* NiSi2 (Fm-3m), interstitial V: r²SCAN Bader charge on V 0.78 e, atomic magnetic moment of vanadium 0 μB, relaxation volume ΔV<sub>rel</sub> 7.8 Å^3, closest V-Si contact 2.43 Å, closest V-Ni contact 2.76 Å